DFT results

Crystal	Symmetry	Theory	Result
Ni3Rb2S4	#194	r²SCAN	conduction-band effective mass 1.30 mₑ
Mn2Co2NiRhGa2	P-4m2	r²SCAN	net magnetization 1.2 μB/atom